DFT results

[HSE06+D3(BJ)] Ta2PdS6 [C2/m], Ru substituting for Ta, 1 in 6: density of states within about 0.4 eV of the Fermi level = 0.114 states/eV per atom
[hybrid DFT (HSE06)] Zr5C3N2 [R-3m], neutral H interstitial, 40-atom cell, from the pure elements (remark: doubtful: it includes the strain energy of another functional's geometry): formation energy = 1.12 eV
[rev-vdW-DF2] Al7 Rh8 Sb1 [Fd-3m], far pair: density of states within about 0.4 eV of the Fermi level = 0.566 states/eV per atom
[DFT-PBEsol] Be2 Se3 Zn1(010) surface [Cc], 16.9 Å film: surface energy = 0.52 J/m2
[hybrid DFT (HSE06)] Ag1 Mg1 Zn2 [I-4m2], neutral Ag-on-Mg antisite defect (Ag_Mg), 32-atom cell, from the pure elements (remark: doubtful: it includes the strain energy of another functional's geometry): formation energy = 0.11 eV
[MS1] C11b Cr2Al [I4/mmm], Lu substituting for Cr, 1 in 18: density of states within about 0.4 eV of the Fermi level = 0.675 states/eV per atom
[DFT (LDA)] Sc5S7 [C2/m], Se substituting for S (site 4 of 4), 1 in 21 (remark: doubtful: it includes the strain energy of another functional's geometry): substitution energy = 0.71 eV
[MVS] Au1 Nb2 Pt9 [P4/mmm], neutral Pt vacancy (V_Pt) (site 4 of 4), 24-atom cell: density of states within about 0.4 eV of the Fermi level = 0.473 states/eV per atom
[HLE17] In3BN4 [P63mc]: calculated widest gap near the Fermi level = 0.498 eV, calculated gap between filled and empty levels = 0.498 eV
[hybrid DFT (HSE06)] Pd8Te [I4/mmm], (110) surface, 11.7 Å film: calculated band gap = 0.00 eV
[DFT (r2SCAN)] Hf2 Ir1 Mn1 [Fm-3m], Co substitutional on Ir (Co_Ir), 1 in 8 (remark: doubtful: it includes the strain energy of another functional's geometry): substitution energy = 1.69 eV
[DFT-PBEsol] Co8Ga [I4/mmm]: calculated band gap = 0.00 eV